## clean Al0.5Ga0.5As(110), reaction PH3(g) → PH2* + H* (dissociative adsorption; PH2 goes to the Ga atom and H to the As atom) at two bonded surface atoms (bare Ga and bare As), 1.36 nm² cell
rev-vdW-DF2//r2SCAN+rVV10 results
remark: r2SCAN+rVV10 missed its lab check on barriers; one random arrangement of the alloy
activation barrier (from the adsorbed state): 1.37 eV
transition-state energy (relative to the separated reactants): 0.69 eV
reverse barrier: 1.08 eV

## bare anatase TiO2(101), reaction Ti(OCH3)2* + CH3OH(g) → Ti(OCH3)3* + H* (on O) at a top Ti atom (originally bonded to 5 O), cell area 1.55 nm²
HSE06-D3(BJ)//r2SCAN+rVV10 results
remark: not checked against measurements; a state may be metastable; the last uptake includes an O atom's return to its site
reaction energy of the ligand's uptake: -0.34 eV

## short-circuited metal-ferroelectric-metal capacitor of P4mm BaTiO3(001) with RuO2-terminated SrRuO3(001) as the metal, 17 cation planes thick, ending in BaO, cubic perovskite SrRuO3 strained to fit the film, abrupt single-domain model, with La in place of all the outermost cations at its top interface, polarized away from the top interface, reached by spontaneous reversal from the opposite polarity, at the interface that the polarization points toward
r2SCAN+rVV10 results
remark: not checked against measurements
distance from the film's outermost cations to the electrode's first plane: 1.95 Å
buckling of the electrode's first plane: 0.02 Å
Bader charge of the nearer half of the electrode: -2.28 e/nm²
mean Bader charge of the film's outermost O: -1.19 e
greatest height of the film's O beyond its outermost cations: -0.14 Å

## GaHf5Sn3 in P63/mcm, DFT-r2SCAN optimised crystal structure
LAK results
ballistic conductance per area (across the (0001) plane): 0.484 ×10¹⁵ S/m²
ballistic conductance per area (across the (10-10) plane): 0.282 ×10¹⁵ S/m²
ballistic conductance per area (across the (11-20) plane): 0.286 ×10¹⁵ S/m²
ballistic conductance per area (across the (10-11) plane): 0.437 ×10¹⁵ S/m²

## Pd/1H-MoS2 free-standing monolayer with one S2 double vacancy, both S atoms of a column removed (one Pd atom), adatom at its binding site
r2SCAN+rVV10 results
remark: this method missed its lab check
distance from the sheet's mid-plane: 2.04 Å

## γ-Cu5Zn8
rev-vdW-DF2 results
highest phonon frequency, without LO-TO splitting: 242 cm-1
zero-point energy: 0.026 eV/atom
vibrational entropy at 298 K per mole of formula units: 488.1 J/(mol K)

## β-phase Ga2O3 (010) facet with a hydroxyl layer of 5.8 terminally bound and 5.8 bridge-bonded OH per nm², surface O atom (bonded to Ga, and to Si of the adsorbate; accepting 2 H bonds from O; 0.5 Å below the adsorbate-free surface's top heavy atom) beside the adsorbed product of the step O-H* + SiMe3(NMe2) → O-SiMe3* + HNMe2, adsorbate coverage of 0.73 per nm²
r2SCAN+rVV10 results
remark: the product may have lower forms
bond length O-Ga: 1.88 Å
bond length O-Si (to the adsorbate): 1.66 Å
shortest hydrogen-bond length from H to its acceptor (accepted from O): 1.84 Å

## gas-phase ion-pair formation e⁻ + PO(OMe)2 → PO(OMe)⁻ + OCH3⁺ (rearranged) + e⁻
CCSD(T)//ωB97X-D3(BJ) results
remark: not checked against measurements
thermochemical threshold energy at 0 K: 8.78 eV

## adlayer of SiH on the Si termination of NiSi2(111), A = 1.15 nm²
r2SCAN+rVV10//rev-vdW-DF2 results
remark: not checked against measurements; the surface itself rearranges; at best metastable in rev-vdW-DF2
mean formation energy per adsorbate (12.2 per nm², against SiH4(g) and H2(g)): 0.05 eV

## Si0.5Ge0.5(100)-(2×1), with one H on each dimer atom, etch step (*Ge)2Ge(OH)2 + H2O(g) + H2O(g) → (*Ge)Ge(OH)3 + *GeH + H2O(g) (H2O breaking the Ge-Ge back bond, with a second H2O as the proton's relay; once the site has reacted with 1 H2O), 1.22 nm² cell
HSE06-D3(BJ)//r2SCAN+rVV10 results
remark: r2SCAN+rVV10 missed its lab check on barriers; a lower path may exist; one random arrangement of the alloy
activation barrier (from the adsorbed state): 2.42 eV
transition-state energy (relative to the separated reactants): 1.40 eV
reverse barrier (from the adsorbed products): 1.43 eV

## amorphous In-Ga-Zn-O (In:Ga:Zn = 5:1:3), In atom (neighbours O at 2.07, 2.18, 2.19, 2.29 and 2.47 Å; H at 1.83 Å; nearest metal Zn at 2.86 Å; 1.83 Å from the defect) at interstitial H (charge -1; as H on metal; nearest metals In at 1.8 Å, Zn at 1.9 Å, In at 2.3 Å, Ga at 2.5 Å and Zn at 3.4 Å)
r2SCAN meta-GGA results
remark: not checked against measurements; a learned potential made the glass; usually not the lowest form at this charge; without the cell's charged background, about 0.2 eV higher per unit of positive charge; with the core hole its sign may differ
initial-state In 1s binding-energy shift (relative to its element's mean in the defect-free film): 0.19 eV
initial-state In 1s binding-energy shift (relative to the same atom without the defect): -0.19 eV

## amorphous phase of InGaZnO4 (3 K/ps quench), O atom (bonded to 1 In and 2 Ga at 1.87 to 2.15 Å), quenched, defect-free, sample ID 3
r2SCAN with semicore states results
remark: such values missed their lab check; a learned potential made the glass
quadrupole coupling C_Q of ¹⁷O: 5.04 MHz

## Σ49 (9-14)[11-2] symmetric tilt grain boundary in fcc Cu
RPBE results
remark: not checked against measurements
work of separation: 1.96 J/m²

## amorphous In-Ga-Zn-O (In:Ga:Zn = 1:3:6), O atom (bonded to 2 Ga and 1 Zn; 3.18 Å from the defect) at interstitial H (charge -1; as a hydroxyl; nearest metals Ga at 2.4 Å, Zn at 2.6 Å, In at 2.7 Å, In at 2.7 Å and Zn at 3.0 Å)
LAK on r2SCAN geometries results
remark: such values missed their lab check; a learned potential made the glass; metals trap two of the electrons, and in HSE06 such forms are almost never as stable as charge +1
quadrupole coupling C_Q of ¹⁷O: 4.44 MHz

## amorphous In-Ga-Zn-O (In:Ga:Zn = 1:3:2), Ga atom (bonded to 4 O at 1.78 to 1.88 Å), quenched, defect-free, sample ID 3
r2SCAN with semicore states results
remark: such values missed their lab check; a learned potential made the glass
quadrupole coupling C_Q of ⁷¹Ga: -20.6 MHz

## model SiOCH: methylated a-SiO2, 2.8 Si-CH3 nm⁻², 1.4 OH nm⁻², reaction O-H* + Ru(acac)3 → O-Ru(acac)2* + Hacac (Ru(acac)3 = tris(acetylacetonato)ruthenium) at a full inhibitor layer of (dimethylamino)trimethylsilane (bound by SiMe3(NMe2) + H* → SiC3H9* + C2H7N; 0.7 per nm²), supercell area 1.45 nm², p_gas = 10 Pa
transition-state theory on optB88-vdW//r2SCAN+rVV10 results
remark: not checked against measurements; an unconfirmed saddle; crowded by its periodic images; one patch of a glass that a learned potential made; the separated products may be too high; the slab may have a lower form; with estimated vibrations
log10 of the net rate per site in s⁻¹, ignoring competing reactions (150 °C): -14.1
log10 of the net rate per site in s⁻¹, ignoring competing reactions (250 °C): -10.1
log10 of the net rate per site in s⁻¹, ignoring competing reactions (350 °C): -8.5